Calculated properties

formula; case; method; remark; energy difference between heaped or upright and flat-lying structures (former minus latter) [eV]
a 2-atom Au cluster on α-cristobalite SiO2(101) with 2.4 OSiMe3 and 2.4 OH per nm²; unreacted with the surface; PBEsol; "the same calculation in r2SCAN+rVV10 missed its lab check; may include a change of the surface itself; an atom lies within the surface"; 0.56
a 4-atom Fe cluster on monolayer 1T-HfS2; unreacted with the surface; HSE06+D3(BJ)//r2SCAN+rVV10; "the same calculation in r2SCAN+rVV10 missed its lab check; the program warned about an electronic state"; 0.16
cluster of 4 Zn atoms on the bare TiN(100) surface; before reaction with the surface; r2SCAN+rVV10; this method missed its lab check; 0.49
cluster of 5 indium atoms on hydroxylated monoclinic HfO2(-111) with 2.3 terminal OH per nm² and 2.3 bridging OH per nm²; before reaction with the surface; r2SCAN+rVV10; "this method missed its lab check; the flat form isn't level"; -0.29
Mn_4/β-Si3N4(10-10) with surface NH2 and NH densities of 4.5 and 4.5 nm⁻², respectively; before reaction with the surface; rev-vdW-DF2; "the same calculation in r2SCAN+rVV10 missed its lab check; may include a change of the surface itself; its magnetic state differs between methods; the flat form isn't level"; -0.36
adsorbed bismuth cluster of 2 atoms on single-layer MoTe2; before reaction with the surface; PBEsol; the same calculation in r2SCAN+rVV10 missed its lab check; 0.10
a 5-atom Pd cluster on a free monolayer of MoS2, with one top S in 16 missing; unreacted with the surface; rev-vdW-DF2; "the same calculation in r2SCAN+rVV10 missed its lab check; the flat form isn't level"; -0.11